DFT results

Calculations on LiPbAlBi2 [Pmmm, no. 47] ((001) in-plane biaxial strain of +3.6%) with LDA (remark: doubtful: the k-mesh, or the interpolation on it, may be too coarse) yield a density of electronic states g(E) within roughly 0.2 eV on either side of the Fermi level of 0.577 states/eV per atom.

With r²SCAN+rVV10, we obtain for ZrTiMo2Si4 [Pmm2, no. 25] a density of electronic states g(E) within roughly 0.2 eV on either side of the Fermi level of 0.566 states/eV per atom.

Calculations on Ge4SiC3 [P3m1, no. 156] with PBEsol (remark: doubtful) yield a density of electronic states g(E) within roughly 0.2 eV on either side of the Fermi level of 0.244 states/eV per atom.

With LDA (VWN), we obtain for ZrTa4C5 [R-3m, no. 166] (under an applied pressure of 15 GPa) a density of electronic states g(E) within roughly 0.2 eV on either side of the Fermi level of 0.269 states/eV per atom.

Calculations on epsilon-dititanium nitride [P4_2/mnm, no. 136] with r²SCAN+rVV10 yield a density of electronic states g(E) within roughly 0.2 eV on either side of the Fermi level of 0.456 states/eV per atom.

Calculations on HfPtSiP [P4/nmm, no. 129] with LDA yield a density of electronic states g(E) within roughly 0.2 eV on either side of the Fermi level of 0.427 states/eV per atom.

With PBEsol, we obtain for HfMoN2 [P-6m2, no. 187] a density of electronic states g(E) within roughly 0.2 eV on either side of the Fermi level of 0.446 states/eV per atom and an average Fermi velocity of 4.794 10⁵ m/s.

Calculations on Fe2BSb [P21] (+1.5% biaxial strain in the (001) plane) with PBE yield a density of electronic states g(E) within roughly 0.2 eV on either side of the Fermi level of 0.652 states/eV per atom, a degree of spin polarisation around E_F of -39.11 %, a largest atomic spin magnetic moment of 2.323 μB, an elastic strain energy of 3.465 meV atom⁻¹ and an average in-plane stress (σ_xx + σ_yy)/2 (tensile > 0) of 2.679 GPa.

Calculations on CdI2-type germanium diselenide (in the unit cell of SnSe2) with LDA (remark: doubtful) yield a density of electronic states g(E) within roughly 0.2 eV on either side of the Fermi level of 0.312 states/eV per atom.

With r2SCAN, we obtain for HfWSbP [Imm2, no. 44] ((001) in-plane biaxial strain of +2.4%) a density of electronic states g(E) within roughly 0.2 eV on either side of the Fermi level of 0.166 states/eV per atom.

With TPSS, we obtain for Nb2BAs [P6_3/mmc, no. 194] (in the unit cell of Nb2CAs) a density of electronic states g(E) within roughly 0.2 eV on either side of the Fermi level of 0.296 states/eV per atom.

With revTPSS, we obtain for PdAu3Sn [P3m1, no. 156] ((0001) in-plane biaxial strain of -1.5%) a density of electronic states g(E) within roughly 0.2 eV on either side of the Fermi level of 0.434 states/eV per atom.

With GFN1-xTB (tight binding), we obtain for GeSi4C4Sn [Imm2, no. 44] a density of electronic states g(E) within roughly 0.2 eV on either side of the Fermi level of 0.179 states/eV per atom.

Calculations on AgCuAl [I4mm] with LDA (VWN) yield a density of electronic states g(E) within roughly 0.2 eV on either side of the Fermi level of 0.238 states/eV per atom and an average Fermi velocity of 10.78 10⁵ m/s.

With PBE, we obtain for a 2D sheet of Cd4Te3Se a density of electronic states g(E) within roughly 0.2 eV on either side of the Fermi level of 0.215 states/eV per atom.

With PW91, we obtain for WTi2V2C5 [R3m, no. 160] ((0001) in-plane biaxial strain of +2.4%) a density of electronic states g(E) within roughly 0.2 eV on either side of the Fermi level of 0.380 states/eV per atom.

With LDA, we obtain for TiAgAl2 [P4/mmm, no. 123] (under an applied pressure of 6 GPa) a density of electronic states g(E) within roughly 0.2 eV on either side of the Fermi level of 0.462 states/eV per atom and an average Fermi velocity of 4.713 10⁵ m/s.

With PBEsol, we obtain for HfTi3Si4 [Pmmm] (-1% biaxial strain in the (010) plane) a density of electronic states g(E) within roughly 0.2 eV on either side of the Fermi level of 0.533 states/eV per atom and an average in-plane stress (σ_xx + σ_yy)/2 (tensile > 0) of -2.775 GPa.

With PBE, we obtain for Ta4CBr [P4mm, no. 99] a density of electronic states g(E) within roughly 0.2 eV on either side of the Fermi level of 0.752 states/eV per atom.

With PBEsol, we obtain for CdSiSe2 [P-6m2, no. 187] a density of electronic states g(E) within roughly 0.2 eV on either side of the Fermi level of 0.253 states/eV per atom.

Calculations on ZrHfCN [Cm] (on the lattice of TiHfCN) with PBEsol yield a density of electronic states g(E) within roughly 0.2 eV on either side of the Fermi level of 0.211 states/eV per atom.

Calculations on MoCu [P4/mmm, no. 123] with PBE yield a density of electronic states g(E) within roughly 0.2 eV on either side of the Fermi level of 0.681 states/eV per atom and an average Fermi velocity of 5.735 10⁵ m/s.

Calculations on Ge3SiC2 [P3m1] (at 2 GPa) with TPSS yield a density of electronic states g(E) within roughly 0.2 eV on either side of the Fermi level of 0.287 states/eV per atom.

Calculations on FeCoNi2B2 [Fmm2, no. 42] with PBEsol yield a density of electronic states g(E) within roughly 0.2 eV on either side of the Fermi level of 0.955 states/eV per atom, a degree of spin polarisation around E_F of -35.45 % and a largest atomic spin magnetic moment of 1.764 μB.